Re at the Σ13 (431) symmetric tilt grain boundary about [-111] in bcc Mo, energetically preferred site, 1.01 nm² of boundary area per solute atom
functional: r²SCAN
d_min(Re-Mo) at the Re solute: 2.50 angstrom
Bader charge on the Re solute atom: -0.91 e
Voronoi atomic volume of segregated Re: 15.4 Å³